DFT results

trigonal intermetallic NiAuCu2In2 (11-20) (No. 156), 4.4 Å film by DFT (PBEsol) -> mean nearest-neighbour distance 2.550 Å, distance between the top and bottom atomic planes of the slab 2.877 Å, min. internuclear distance 2.415 Å
tetragonal FeGe2 (iron germanide) (No. 140), (101) surface plane, 9.4 Å film by DFT (PBEsol) (remark: not the ground state) -> mean nearest-neighbour distance 2.425 Å, distance between the top and bottom atomic planes of the slab 8.088 Å, min. internuclear distance 2.395 Å
zinc-blende AlP (110) (No. 216), 9.7 Å film by DFT (PBE) -> mean nearest-neighbour distance 2.355 Å, distance between the top and bottom atomic planes of the slab 8.138 Å, min. internuclear distance 2.330 Å
trigonal intermetallic Ag3In (10-10) (No. 164), 5.2 Å film by r2SCAN meta-GGA -> mean nearest-neighbour distance 2.820 Å, distance between the top and bottom atomic planes of the slab 3.476 Å, min. internuclear distance 2.816 Å
Mo (001), 12.6 Å film by DFT (PBE) -> mean nearest-neighbour distance 2.661 Å, distance between the top and bottom atomic planes of the slab 10.75 Å, min. internuclear distance 2.623 Å
hexagonal NiSe (10-10) (No. 194), 6.3 Å film by DFT-LDA -> mean nearest-neighbour distance 2.381 Å, distance between the top and bottom atomic planes of the slab 5.010 Å, min. internuclear distance 2.366 Å
LaPtGe (I41md), (110) surface, 6.1 Å film by DFT (PBE) -> mean nearest-neighbour distance 2.646 Å, distance between the top and bottom atomic planes of the slab 4.550 Å, min. internuclear distance 2.456 Å
orthorhombic intermetallic TaWMo (010) (No. 65), 20.3 Å film by DFT (PBE) -> mean nearest-neighbour distance 2.731 Å, distance between the top and bottom atomic planes of the slab 18.01 Å, min. internuclear distance 2.711 Å
α-CaF2 (111), 15.7 Å film by r2SCAN meta-GGA -> mean nearest-neighbour distance 2.347 Å, distance between the top and bottom atomic planes of the slab 14.14 Å, min. internuclear distance 2.338 Å
tetragonal NaLaZr2O6 (sodium lanthanum zirconium oxide) (No. 121) by r2SCAN meta-GGA (remark: doubtful) -> mean nearest-neighbour distance 2.182 Å, c 8.346 Å
trigonal MgHg2S2Se (11-20) (No. 156), 8.5 Å film by DFT (PBE) -> mean nearest-neighbour distance 2.491 Å, distance between the top and bottom atomic planes of the slab 6.829 Å, min. internuclear distance 2.410 Å
monoclinic Zr2NiP (zirconium nickel phosphide) (No. 11), (010) surface plane, 7.3 Å film by DFT (PBE) -> mean nearest-neighbour distance 2.456 Å, distance between the top and bottom atomic planes of the slab 5.607 Å, min. internuclear distance 2.300 Å